ScFe₆Al₆ in Immm, transition: Curie by r2SCAN linear response → Curie-Weiss temperature from linear response 865 K
V₂FeB₂ in P4/mbm, transition: Néel by r2SCAN linear response → Curie-Weiss temperature from linear response -112 K, magnon band width W_mag (linear-response method) 175 meV